DFT results

chlorinated monoclinic HfO2(-111), with 9.2 Cl per nm², reaction Hf* + 4 Cl* + 3 H2(g) → Hf vacancy + HfH3Cl(g) + 3 HCl(g) at a top Hf atom (originally bonded to 4 O and 3 Cl), 1.31 nm² cell by rev-vdW-DF2//r²SCAN+rVV10 (remark: r2SCAN+rVV10 missed its lab check on which materials etch; includes the strain of a crowded layer; may include a rearrangement of the surface) -> ΔE_rxn per atom removed (overall reaction) 7.09 eV
MoOI2 adsorbed on the Mo(110) surface by rev-vdW-DF2 (remark: this method missed its lab check; some starts fell apart, so it may be short-lived) -> surface binding energy of the adsorbate, Eb (negative if bound) -6.25 eV, formation energy referenced to solid Mo and gas-phase HI, H2O and H2 -5.30 eV
free pair of neutral chromium and strontium atoms, lowest state identified, atoms colliding head-on, vs. initial relative kinetic energy by scalar-relativistic Hartree-Fock (remark: not checked against measurements) -> r_min(E = 1 eV) 2.691 Å, r_min(E = 3 eV) 2.199 Å, r_min(E = 10 eV) 1.726 Å, r_min(E = 30 eV) 1.378 Å, r_min(E = 100 eV) 1.057 Å, r_min(E = 300 eV) 0.812 Å
AlN(0001) face with θ_OH = 3/4 and θ_H2O = 1/4 on the topmost Al sites, etch step *Al + *OH + HF(g) + NH3(g) → *Al-F + H2O(g) + NH3(g) (HF turning OH into H2O, with NH3 as the proton's relay), 1.00 nm² slab model by rev-vdW-DF2//r²SCAN+rVV10 (remark: not checked against measurements; a better way to the gas may need less; other bonds change too; the polar slab has an unscreened field; the surface is metastable, as it has a lower form) -> E(both gaseous products desorbed) − E(both adsorbed) 1.26 eV
reaction C2H6* → 2 CH3* on Si-terminated C54-TiSi2(111) by rev-vdW-DF2 -> breaking C–C bond length in the transition state 2.33 Å, imaginary frequency of the transition state (magnitude, rigid slab) 714 cm-1, net QTAIM charge on the adsorbate in the transition state -0.29 e, ZPE correction to the forward barrier -0.16 eV
beta-Si3N4, rhodium on the silicon site (RhSi) by DD-RSH-CAM -> r_min(Rh–N), charge state q = -2 2.01 Å, displacement of Rh from the lattice site in charge state -2 0.13 Å, r_min(Rh–N), charge state q = -4 2.04 Å, displacement of Rh from the lattice site in charge state -4 0.65 Å, r_min(Rh–N), charge state q = -5 2.01 Å, displacement of Rh from the lattice site in charge state -5 0.74 Å
Cl-covered α-cristobalite SiO2(101) (Cl coverage 4.9 nm⁻²), tricarbonyl(trimethylenemethane)ruthenium adsorbed, slab cell with a surface area of 1.63 nm² by HSE06-D3(BJ)//r²SCAN+rVV10 (remark: not checked against measurements) -> adsorption energy for molecular (undissociated) adsorption, negative if favourable -0.49 eV
amorphous InGaZnO4 cooled from the melt at 270 K/ps, O atom (bonded to 1 Ga and 3 Zn; 3.99 Å from the defect) at an O vacancy holding one H (charge -1; as H on metal; the missing O was bonded to 1 In, 1 Ga and 2 Zn; nearest metals Ga at 1.9 Å, Zn at 2.1 Å, In at 2.3 Å, Ga at 2.4 Å and Zn at 2.5 Å) by r2SCAN meta-GGA (remark: such values missed their lab check; a learned potential made the glass; metals trap two of the electrons, and in HSE06 such forms are almost never as stable as charge +1) -> C_Q (e²qQ/h) of ¹⁷O 3.00 MHz, EFG tensor asymmetry 0.54
polar orthorhombic (Pca21) ZrO2 with Y on 6.25% of the cation sites, Ce on 3.12% of the cation sites and compensating vacancies on 1.56% of the O sites, stress-free, one quasi-random Zr29Y2CeO63 cell, uniform polarization reversal with oxygen crossing the cation planes, through Pbcm by DFT-LDA (remark: not checked against measurements) -> ferroelectric switching barrier 136.7 meV per formula unit, energy offset of the reversed-polarization state from the starting state, without dopant migration 13.4 meV per formula unit, spontaneous polarization Ps (half the switched charge along c) 68.6 μC/cm²
AuCu3-type ScGa3, r2SCAN-optimized geometry by HSE06 + Boltzmann transport with a constant mean free path (remark: the same calculation in r2SCAN missed its lab check) -> 295 K Hall concentration (unsigned, from the mean Hall coefficient) 3.25 ×10²² cm⁻³, Hall mobility at 295 K normalized to a 1 nm mean free path 2.07 cm2/V·s
the reaction W(CO)5* → W(CO)4* + CO* on W(110) by RPBE//rev-vdW-DF2 -> forward activation barrier from the adsorbed reactant 0.05 eV
amorphous In-Ga-Zn oxide (In:Ga:Zn = 5:1:6), Zn atom (bonded to 4 O; 3.09 Å from the defect) at an O vacancy holding one H (charge -1; as H on metal; the missing O was bonded to 1 In, 1 Ga and 1 Zn; nearest metals Ga at 1.6 Å, In at 2.2 Å, Zn at 2.9 Å, In at 3.3 Å and In at 3.5 Å) by r2SCAN meta-GGA (remark: not checked against measurements; a learned potential made the glass; it may ionize in a larger cell; metals trap two of the electrons, and in HSE06 such forms are almost never as stable as charge +1; without the cell's charged background, about 0.2 eV higher per unit of positive charge; with the core hole its sign may differ) -> initial-state Zn 1s core-level binding energy shift relative to the Zn average in the defect-free film -0.36 eV, ΔEB(Zn 1s, initial state) with respect to the same site in the defect-free cell -0.29 eV
the gas-phase dissociative electron attachment e⁻ + Co(OH) → Co + OH⁻ by ωB97M-V//ωB97X-D3(BJ) (remark: not checked against measurements; spin-contaminated) -> thermochemical reaction threshold ΔE(0 K) 2.05 eV
gas-phase dissociative ionization e⁻ + CH2Ph → Ph⁺ + CH2 + 2 e⁻, parent molecule: benzyl radical by CCSD(T)//ωB97X-D3(BJ) (remark: not checked against measurements) -> thermochemical reaction threshold ΔE(0 K) 13.47 eV
1T-HfS2 (P-3m1), boron at an interstitial site (B(i)) by r²SCAN+rVV10 with HSE06 band edges + a hydrogenic model with r²SCAN's band mass (remark: a lower state may be missing) -> (2+/+) double donor level above the valence band 1.76 eV, (2+/+) double donor level below the conduction band 0.10 eV, (+/0) donor level above the valence band 1.83 eV, (+/0) donor level below the conduction band 0.02 eV
amorphous WO3 with 4.1 OH per nm² (a model of tungsten's native oxide), reaction Hf(NEtMe)4 → Hf(NEtMe)3* + NEtMe* (Hf(NEtMe)4 = tetrakis(ethylmethylamido)hafnium), 1.46 nm² cell by rev-vdW-DF2//r²SCAN+rVV10 (remark: r2SCAN+rVV10 missed its lab check on barriers; from a constrained structure, not a true saddle; one patch of a glass that a learned potential made) -> activation energy Ea referenced to the adsorbed state 0.22 eV, energy of the transition state with respect to the separated reactants -1.35 eV
cleavage of hydrogen from surface-bound CH3NH2, with CH3NH and H both staying adsorbed, on tetragonal MoSi2(112) terminated by silicon by r²SCAN+rVV10//rev-vdW-DF2 (remark: the same calculation in rev-vdW-DF2 missed its lab check) -> forward activation barrier from the adsorbed reactant 0.99 eV, apparent activation energy relative to the gas-phase reactant -0.42 eV
gas-phase dissociative ionization e⁻ + AlMe2(CH2SiMe3) → AlMe(CH2SiMe3)⁺ (rearranged) + CH3 + 2 e⁻ by PBE0-D3(BJ)//ωB97X-D3(BJ) (remark: not checked against measurements) -> thermochemical reaction threshold ΔE(0 K) 9.05 eV
Sc in place of Ga paired with a vacancy of N at the 180° domain wall on (21-30) in wurtzite GaN, an IDB* with a kink every 2½ cells, whose step moves those kinks, charge +1, defect at (0.333, 0.667, 0) and (0.333, 0.667, -0.5) of the non-polar parent's cell, one defect per 87 Å² of wall by r²SCAN+rVV10 (remark: not checked against measurements) -> DW migration barrier, defect-free, same wall area 1.138 eV
diamond-cubic Ge (Fd-3m), indium substitutional (InGe), charge state -1, free-carrier scattering neglected by HSE06 (partly with r²SCAN force constants) + T-matrix and Boltzmann transport (remark: the same calculation in r2SCAN missed its lab check on dopants that give free carriers) -> lattice thermal conductivity at 300 K for a defect concentration of 1 × 10¹⁷ cm⁻³ 66.4 W m⁻¹ K⁻¹, lattice thermal conductivity at 300 K for a defect concentration of 1 × 10¹⁸ cm⁻³ 65.9 W m⁻¹ K⁻¹, lattice thermal conductivity κl (300 K, 1e19 defects/cm³) 61.9 W m⁻¹ K⁻¹, lattice heat conductivity for 1 × 10²⁰ defects per cubic centimetre at 300 K 47.7 W m⁻¹ K⁻¹, κ_lat(300 K) at a defect concentration of 1×10²¹ cm⁻³ 26.1 W m⁻¹ K⁻¹
SiO2/Si(001) stack (structure 2), O atom (bonded to 2 Si at 1.63 to 1.66 Å with an angle of 141°; 2.9 Å from the defect's centre; 0.7 Å into the Si from the interface) at interstitial H (charge 0; spin moment 1 μB; 0.1 Å into the Si from the interface) in a stack by HSE06 hybrid DFT (remark: one small model of the interface) -> ground-state IAO charge of O -0.89 e
GaAs (F-43m), Sb_As at the (110) APB, after shear displacement parallel to the boundary plane, starting from the ideal structure, defect charge q = 0 by r²SCAN (VASP) (remark: not checked against measurements; the reference site may not be converged) -> E_seg at the site nearest the fault plane, negative for binding -0.212 eV
clean (111) surface of bixbyite In2O3, ligand transfer O* + SOCl2 → O-SOCl* + Cl*, which hands Cl to a top In atom (originally bonded to 5 O), A = 1.78 nm² per surface cell by r²SCAN+rVV10 -> zero-point energy contribution to the activation energy from the adsorbed state -0.03 eV, zero-point energy correction to the transition-state energy, relative to the separated reactants 0.00 eV, ZPE correction to the adsorption energy before reaction 0.02 eV
post-reactive complex for RhCl(CO)2 + AlH3 → RhH(CO)2 + AlH2Cl (ligand exchange, gas phase), spin multiplicity 1 by ωB97M-V//ωB97X-D3(BJ) (remark: not checked against measurements) -> relative enthalpy ΔH at 298 K (isolated reactants taken as zero) -286.4 kJ/mol